| compound | symmetry | method | result |
|---|---|---|---|
| Ba4PdTi2O10 | Cmce | r2SCAN shifted to the HSE06 gap | onset of direct absorption at 1 per μm 3.78 eV; computed onset above band gap 0.17 eV; onset of direct absorption at 10 per μm 4.23 eV; direct absorption at 589 nm 0.00 per μm; efficiency of an ideal solar cell 0.5 μm thick by direct absorption 0.3 % |
| ordered YTe0.5Se0.375S0.125 | R-3m | r2SCAN+rVV10 | interband ε2 (0.5 eV) 68; interband ε2 (0.75 eV) 25; interband ε2 (1 eV) 18; interband ε2 (1.25 eV) 12; interband ε2 (1.5 eV) 14; interband ε2 (2 eV) 9.4 |